We ran r2SCAN on Co1 F6 Li1 Pd1 [P-31c, trigonal] and found that its largest atomic moment is 3.00 μB and its magnetisation is 0.24 T.